| crystal | space group | system | method | remark | result |
|---|---|---|---|---|---|
| CrB-type ScSi | Cmcm | Ta substituting for Sc, 1 in 14 | DFT (r2SCAN) | - | substitution energy 0.98 eV |
| Ag4HgGe2S7 | Cc | Au substituting for Ag (site 2 of 4), 1 in 8 | PET-OMat-S (machine-learned potential) | - | substitution energy 0.29 eV |
| Mo3S2Se4 | Cm | - | HISS | - | calculated smallest direct gap 2.004 eV; hole mass (harmonic mean over directions) 0.741 m_e |
| Co4PdPt4Ni4 | I4/m | - | EAM (force field) | - | elastic Debye temperature 287.1 K |
| Mg2Sc2Ag3 | R-3m | (0001) surface, 21.3 Å film | DFT (r2SCAN) | - | density of states within about 0.2 eV of the Fermi level 0.609 states/eV per atom |
| MgMnPd6 | I4mm | (100) surface, 3.9 Å film | DFT-PBEsol | - | mean distance to the nearest neighbour 2.633 Å; distance between the film's outermost nuclei 2.301 Å; shortest distance between two atoms 2.574 Å |
| SrCu2SiS4 | I-42m | (100) surface, 9.2 Å film | hybrid DFT (HSE06) | - | electron affinity 3.19 eV |
| Ag2Al4Cu3Ti | Cm | - | r²SCAN+SOC | - | density of states within about 0.4 eV of the Fermi level 0.476 states/eV per atom |
| Au5Sb3 | Pmm2 | neutral Au on the Sb site (site 3 of 3), 32-atom simulation cell, Au-rich chemical potentials | DFT-PBEsol | - | formation energy 0.50 eV |
| MgO | Fm-3m | - | ωB97X | - | median energy of the optical transitions 18.97 eV |
| GaMg2PtSr (100) | I4mm | 8.7 Å thick film | hybrid DFT (HSE06) | doubtful: it includes the strain energy of another functional's geometry | surface energy 0.86 J/m² |
| CaIrGaAl | R3m | (11-20) surface, 4.3 Å film | hybrid DFT (HSE06) | doubtful: it includes the strain energy of another functional's geometry | surface energy 1.18 J/m² |